DFT results

HSE06-D3(BJ)//r²SCAN+rVV10 gives the reaction Hf(TMEDA)* + 4 Cl* → Hf vacancy + HfCl4(TMEDA)(g) (TMEDA = tetramethylethylenediamine) at a top Hf atom (originally bonded to 4 O and 3 Cl) on Cl-covered monoclinic HfO₂(-111), 9.2 Cl atoms/nm² (1.31 nm² cell) (remark: not checked against measurements; includes the strain of a crowded layer; may include a rearrangement of the surface) a desorption energy of the etch product of 1.79 eV. HSE06-D3(BJ)//r²SCAN+rVV10 predicts that the reaction AlCl2* + F* → Al vacancy + AlFCl2(g) at a top Al atom (originally bonded to 3 O and 3 F) on fluorinated α-Al2O3(0001), with 15.3 F per nm² (1.37 nm² cell) (remark: not checked against measurements; a state may be metastable) has a desorption energy of the etch product of 2.85 eV. ωB97M-V//r²SCAN+rVV10 predicts that the reaction AlI3* → Al vacancy + AlI3(g) at a top Al atom (originally bonded to 5 F) on α-AlF₃(01-12), 5c site (1.92 nm² cell) (remark: not checked against measurements; a state may be metastable) has a desorption energy of the etch product of 2.60 eV.